When the reaction B-N + NH3 → B-NH2 + H-N of one molecule with one B-N bond in amorphous BN with sp² bonding (scission of a representative 1.46 Å bond, with 3 N around the attacked boron and 3 B around the leaving nitrogen, whose other bonds lie 106° and 128° from it) is calculated with r²SCAN+rVV10 (remark: the glass is a bond-switching model; other bonds change too), the zero-point contribution to the energy of reaction (referenced to the isolated molecule and pristine glass) is 0.16 eV.
When an In atom (neighbours O at 2.00, 2.04, 2.06 and 2.32 Å; nearest metal Zn at 2.96 Å; 2.68 Å from the defect) at an O vacancy (charge +2; the missing O was bonded to 2 In and 1 Zn; nearest metals In at 2.5 Å, Zn at 2.6 Å, In at 2.7 Å, Ga at 3.3 Å and Ga at 3.6 Å) in amorphous InGaZnO4 with a low mass density of 4.75 g cm⁻³ is calculated with r²SCAN (remark: not checked against measurements; a learned potential made the glass; the structure isn't a minimum in HSE06; includes a lasting rearrangement of the glass; without the cell's charged background, about 0.2 eV higher per unit of positive charge; with the core hole its sign may differ), the initial-state In 1s core-level binding energy shift relative to the In average in the defect-free film is 0.91 eV and the initial-state indium 1s core-electron binding energy minus that of the same atom without the defect is 0.55 eV.
When O-for-S substitution in suspended single-layer penta-PdS2 is calculated with r²SCAN+rVV10 (remark: a lower bound, as the guest's own compounds aren't counted; not checked against measurements), the formation energy in charge state 0, S-rich conditions, with O in equilibrium with O2 gas is -0.24 eV and the formation energy in charge state 0, Pd-rich conditions, with O in equilibrium with O2 gas is -0.57 eV.
We ran transition-state theory on r²SCAN+rVV10 on one NO molecule in amorphous fluorinated silicon oxide (SiOF) with 7 at.% fluorine (simulation cell Si36F8O68) (remark: not checked against measurements; the glass is a bond-switching model; the search can miss sites where the gas takes an electron or reacts; uncertain by an order of magnitude or more; a real film may be far more permeable; in some cells a lower path may be missing) and found that its median log10 gas permeability over 5 cells (mol·m⁻¹·s⁻¹·Pa⁻¹, dilute limit, 25 °C) is -21.2, its median log10 gas permeability over 5 cells (mol·m⁻¹·s⁻¹·Pa⁻¹, dilute limit, 200 °C) is -18.9, its median log10 gas permeability over 5 cells (mol·m⁻¹·s⁻¹·Pa⁻¹, dilute limit, 400 °C) is -17.7 and its median log10 gas permeability over 5 cells (mol·m⁻¹·s⁻¹·Pa⁻¹, dilute limit, 900 °C) is -16.4.
When Sc(CH3CH(CH2)CH3)Cl2 on the mixed Al/Sc termination of Al3Sc(111) is calculated with optB88-vdW//rev-vdW-DF2 (remark: the same calculation in rev-vdW-DF2 missed its lab check), the ΔE_f [Sc(s), CH4(g), HCl(g), H2(g) reference] is -3.26 eV.
When gaseous Mg(SMe)2 (name: bis(methanethiolato)magnesium) is calculated with binary-encounter-Bethe (BEB) theory on Hartree-Fock orbitals with an ωB97M-V threshold (remark: not checked against measurements), the maximum total electron-impact ionization cross section is 16.8 Å² and the peak position of the electron-impact ionization cross section is 60 eV.
When dissociative electron attachment to gas-phase GeCl(OH) yielding Cl⁻ and Ge(OH) is calculated with CCSD(T)//ωB97X-D3(BJ) (remark: not checked against measurements), the thermochemical threshold E_th(0 K) is 0.73 eV.
We ran vdW-DF2 on Hf(OMe)4 adsorbed on bare W(110) (coverage 0.88 per nm², intact) (remark: the same calculation in r2SCAN+rVV10 missed its lab check; counts from the monomer, though the vapour can be largely dimers) and found that its ΔE_ads (negative means binding) is -2.28 eV.